Computed values

Cd3Hg3SeS2Te3 [#8] by PBE => mixing enthalpy with respect to R3m CdHgSeTe and R3m CdHgSTe -0.535 meV/atom